First-principles data

(0001)-oriented crystalline SiO2 (α-quartz) with 9.7 geminal surface hydroxyls per nm², surface O atom (bonded to H and Si, and to Ga of the adsorbate; donating an H bond to O; 0.2 Å below the adsorbate-free surface's top heavy atom) beside intact adsorbed GaMe3, coverage 0.70 per nm²
functional: r²SCAN on r²SCAN+rVV10 geometries
ground-state Bader charge of O: -1.51 e
Bader charge on O in the core-hole state, including the charge of the hole: -0.91 e

hydroxyl-covered monoclinic HfO2(-111) with OH densities of 2.3 nm⁻² (terminal) and 2.3 nm⁻² (bridging), surface O atom (bonded to Hf, and to Mo of the adsorbate; accepting an H bond from O; 0.1 Å above the adsorbate-free surface's top heavy atom) beside the adsorbed product of the step O-H* + MoO2Cl2 → O-MoO2Cl* + HCl, coverage 0.76 per nm²
functional: r²SCAN on r²SCAN+rVV10 geometries
remark: the product may have lower forms
ground-state Bader charge of O: -1.03 e
Bader charge on O in the core-hole state, including the charge of the hole: -0.67 e

clean (0001)-oriented α-Al2O3 surface, surface O atom (bonded to 3 Al, and to Al of the adsorbate; level with the adsorbate-free surface's top heavy atom; one of 3 alike) beside reacted AlMe3 (split into CH3Al (on O) and 2 × CH3 (on Al)), coverage 0.73 per nm²
functional: r²SCAN on r²SCAN+rVV10 geometries
remark: other products may be lower
ground-state Bader charge of O: -1.70 e
Bader charge on O in the core-hole state, including the charge of the hole: -0.98 e
spread of the O 1s initial-state shifts across like atoms (highest minus lowest): 0.24 eV